PBE0-D3(BJ)//ωB97X-D3(BJ) gives the gas-phase protolysis IrCp(CO)2 + N2H4 → Ir(NH2NH)(CO)2 + CpH (remark: the same calculation in ωB97M-V missed its lab check on activation energies) an enthalpy of the singlet transition state relative to the separated reactants at 298 K of 97.3 kJ/mol.
ωB97M(2)//PBE0-D3(BJ) gives the gas-phase reaction PCl3 + NH3 → PCl2(NH2) + HCl (remark: not checked against measurements; the barrier from the reactants' complex may be much higher) a single-step enthalpy of the transition state relative to separated reactants at 298 K of 38.1 kJ/mol.
PW6B95-D3(BJ)//ωB97X-D3(BJ) gives the gas-phase reaction Ru(C2H5)Cp(CO) + SiH(OSiH3)3 → RuH(Si(OSiH3)3)(C2H5)Cp(CO) (second reactant: a molecular model of a hydride; surface modeled: silica) (remark: not checked against measurements) an enthalpy of the singlet transition state relative to the separated reactants at 298 K of 30.6 kJ/mol.
RPBE//PBE0-D3(BJ) gives the gas-phase reaction Al(CH2CHCH2)(N(CH3)2)2 → AlH(CH2CHCH2)(N(CH3)2) + CH3NCH2 (remark: the same calculation in ωB97M-V missed its lab check on main-group barriers) a single-step activation enthalpy at 298 K of 150.6 kJ/mol.
ωB97M-V//PBE0-D3(BJ) gives the gas-phase reaction Al(iPr)3 + HF → Al(iPr)2F + C3H8 (remark: not checked against measurements; the reactants first form a complex; the barrier from the reactants' complex may be much higher) a single-step enthalpy of the transition state relative to separated reactants at 298 K of -29.8 kJ/mol, an apparent Gibbs free energy barrier of the single step at 298 K and 1 bar, relative to infinitely separated reactants of 18 kJ/mol, an apparent Gibbs free energy barrier of the single step at 500 K and 1 bar, relative to infinitely separated reactants of 49 kJ/mol and an apparent Gibbs free energy barrier of the single step at 700 K and 1 bar, relative to infinitely separated reactants of 81 kJ/mol.
CCSD(T)//PBE0-D3(BJ) gives the gas-phase reaction Rh(C5Me5)(CO)2 + H2 → RhH(CO)2 + C5Me5H (remark: not checked against measurements; the saddle lies below the separated products; oxidative addition wasn't searched) a single-step enthalpy of the transition state relative to separated reactants at 298 K of 170.6 kJ/mol.
r²SCAN-D4//PBE0-D3(BJ) predicts that the gas-phase reaction Hf(NMe2)3(NEtMe) → Hf(NHMe)(NMe2)3 + C2H4 (remark: not checked against measurements) has a single-step enthalpy barrier at 298 K of 266.6 kJ/mol.
PBE0-D3(BJ)//ωB97X-D3(BJ) gives the gas-phase oxidative addition RhCp(CO) + CH3CH2I → Rh(C2H5)CpI(CO) (remark: the same calculation in ωB97M-V missed its lab check on activation energies; backside and radical paths weren't searched) an enthalpy of the singlet transition state relative to the separated reactants at 298 K of -31.6 kJ/mol.
PW6B95-D3(BJ)//ωB97X-D3(BJ) gives gas-phase ligand exchange between Pt(CH3)2(CO)2 and SiH2Cl2 to form Pt(CH3)Cl(CO)2 and SiH2ClCH3 (remark: not checked against measurements; part of the path wasn't followed, so the barrier may be higher) an enthalpy of the singlet transition state relative to the separated reactants at 298 K of 155.7 kJ/mol.
r²SCAN-D4//PBE0-D3(BJ) gives the gas-phase reaction Ta(NMe2)5 + NH3 → Ta(NH2)(NMe2)4 + HNMe2 (remark: not checked against measurements; the barrier from the reactants' complex may be much higher) a single-step enthalpy of the transition state relative to separated reactants at 298 K of 16.3 kJ/mol.
ωB97M-V//PBE0-D3(BJ) gives the gas-phase reaction SiF2(CH3)2 → SiF2CH2 + CH4 (remark: this method missed its lab check on main-group barriers) a single-step activation enthalpy at 298 K of 385.2 kJ/mol.
PBE0-D3(BJ)//ωB97X-D3(BJ) gives the gas-phase oxidative addition Co(CO)3 + HI → CoHI(CO)3 (remark: the same calculation in ωB97M-V missed its lab check on activation energies) an enthalpy of the doublet transition state relative to the separated reactants at 298 K of -27.0 kJ/mol.
r²SCAN-D4//ωB97X-D3(BJ) gives ligand exchange between TaBr5 and SiH3N(CH3)2 to give Ta(N(CH3)2)Br4 and SiH3Br in the gas phase (remark: not checked against measurements) an enthalpy of the singlet transition state relative to the separated reactants at 298 K of 28.7 kJ/mol.
r²SCAN-D4//ωB97X-D3(BJ) predicts that the gas-phase reaction HfI4 + Si(OH)2(OSiH3)2 → Hf(OSi(OH)(OSiH3)2)I3 + HI (second reactant: a molecular model of a geminal silanol; surface modeled: silica) (remark: not checked against measurements; another of the model's groups binds in the highest saddle, which may lie too low) has an enthalpy of the singlet transition state relative to the separated reactants at 298 K of -16.3 kJ/mol.
r²SCAN-D4//PBE0-D3(BJ) predicts that the gas-phase reaction AlH2(tBu) → AlH + isobutane (remark: not checked against measurements) has a single-step enthalpy barrier at 298 K of 198.8 kJ/mol.
ωB97M(2)//PBE0-D3(BJ) predicts that the gas-phase reaction Al(OiPr)3 → Al(OH)(OiPr)2 + propene (remark: not checked against measurements) has a single-step enthalpy barrier at 298 K of 259.3 kJ/mol.
RPBE//PBE0-D3(BJ) predicts that the gas-phase reaction HN(CH3)2 → CH3NCH2 + H2 (remark: the same calculation in ωB97M-V missed its lab check on main-group barriers) has a single-step activation enthalpy at 298 K of 381.2 kJ/mol.
PBE0-D3(BJ) gives the gas-phase reaction Ta(OMe)5 + NH3 → Ta(NH2)(OMe)4 + MeOH (remark: not checked against measurements; the saddle lies below the separated products; the barrier from the reactants' complex may be much higher) a single-step enthalpy of the transition state relative to separated reactants at 298 K of 8.1 kJ/mol and a ΔS_act at 298 K, 1 bar (one step, reactants at infinite separation) of -167 J/(mol K).
PBE0-D3(BJ) predicts that the gas-phase reaction AlH2(OEt) → AlH2(OH) + C2H4 (remark: not checked against measurements) has a single-step enthalpy barrier at 298 K of 263.1 kJ/mol and a single-step entropy of activation, ΔS‡, at 298 K and 1 bar of 0 J/(mol K).
ωB97M-V//PBE0-D3(BJ) predicts that the gas-phase reaction Al(N(CH3)2)2(dmap) → Al(CH3N(CH3)CH2CH(CH2)O)(N(CH3)2) + HN(CH3)2 (dmap: 1-dimethylamino-2-propoxide) (remark: this method missed its lab check on main-group barriers) has a single-step activation enthalpy at 298 K of 214.7 kJ/mol.
CCSD(T)//PBE0-D3(BJ) predicts that the gas-phase reaction cyclo[CH(SiI3)CHCHCHCH] → cyclo[CHCHCHCHCHI] + SiI2 (remark: the same calculation in ωB97M-V missed its lab check on main-group barriers; the saddle lies below the separated products) has a single-step activation enthalpy at 298 K of 261.1 kJ/mol.
r²SCAN-D4//ωB97X-D3(BJ) predicts that gas-phase ligand exchange between Rh(CH2CHCH2)3 and SiH2Cl2 to form RhH(CH2CHCH2)2 and SiHCl2CH2CHCH2 (remark: not checked against measurements; part of the path wasn't followed, so the barrier may be higher) has an enthalpy of the singlet transition state relative to the separated reactants at 298 K of 74.5 kJ/mol.
r²SCAN-D4//ωB97X-D3(BJ) predicts that gas-phase ligand exchange between TaCl5 and SiH(CH3)3 to form TaHCl4 and SiCl(CH3)3 (remark: not checked against measurements) has an enthalpy of the singlet transition state relative to the separated reactants at 298 K of 49.2 kJ/mol.
r²SCAN-D4//ωB97X-D3(BJ) gives the gas-phase oxidative addition Rh(C2H4)Cp + NH3 → RhH(C2H4)(NH2)Cp (remark: the same calculation in ωB97M-V missed its lab check on activation energies) an enthalpy of the singlet transition state relative to the separated reactants at 298 K of 1.0 kJ/mol.